Simulation summary

Crystal  Symmetry  Method  Vibrational frequency with the highest IR intensity [cm^-1]  Maximum IR mode intensity [km/mol]  Total IR intensity [km/mol]  Maximum polar-mode LO frequency ωLO [cm^-1]  measured
kagome-staircase Mn3V2O8  -  r2SCAN+U and HSE06  783  2390  11118  902  -
CuSb2F12  P-1  r2SCAN+rVV10 and HSE06  501  389  2956  725  -
rhombohedral NdAl3(BO3)4  -  r2SCAN meta-GGA  1230  4055  18122  1472  -
α-PbF2  -  r2SCAN meta-GGA  87  302  972  370  PbF2 (fluorite, Fm-3m): zone-centre LO phonon = 338 cm⁻¹ (298 K)
orthorhombic LiSi2N3  No. 36  r2SCAN meta-GGA  813  1467  6853  1224  -
rhombohedral PbZrO3  No. 148  r2SCAN+rVV10 and r2SCAN  372  2495  6123  647  -
monoclinic Cu3P11  No. 8  r2SCAN meta-GGA  244  79.2  424  498  -
tetragonal MgHgTe2  No. 115  r2SCAN+rVV10 and r2SCAN  250  318  800  277  -
hexagonal Sr3CoN3  No. 176  r2SCAN+U and HSE06  605  1915  5209  655  -
rhombohedral Mn3TeO6  No. 148  r2SCAN+U and HSE06  383  1662  6165  725  -
monoclinic Sr2CoPN  No. 11  r2SCAN and HSE06  282  1556  3748  748  -
brannerite-type CuV2O6  No. 12  r2SCAN and HSE06  523  4379  11534  989  -
15R-ZnS  -  r2SCAN meta-GGA  275  341  530  343  ZnS (phase not stated): zone-centre LO phonon = 43.6 meV
orthorhombic TlMnCl3  No. 62  r2SCAN+U+rVV10 and HSE06  177  187  890  278  -
monoclinic CuAlTeSe  No. 9  r2SCAN meta-GGA  335  239  910  363  -
hexagonal Y2AgAuSe4  No. 187  r2SCAN+rVV10 and r2SCAN  164  1194  1585  277  -
ludwigite-type Ni5SnO4(BO3)2  No. 62  r2SCAN+U and HSE06  1257  1691  12375  1359  -
orthorhombic TlCrMo2O8  No. 62  r2SCAN+U and HSE06  770  3055  10856  1007  -
orthorhombic Gd7YO12  No. 24  r2SCAN and HSE06  264  2117  16623  601  -
trigonal CaZrTeO6  No. 163  r2SCAN meta-GGA  439  2290  7179  731  -
triclinic TbWO4Br  No. 2  r2SCAN meta-GGA  750  1231  5077  997  -
EuTiO3Cl  C2/m  r2SCAN and HSE06  326  1272  7046  796  -
monoclinic CaMg5S6  No. 12  r2SCAN meta-GGA  210  1452  6593  406  -
rhombohedral BiCuP2Se6  No. 148  r2SCAN+rVV10 and r2SCAN  408  609  2129  455  -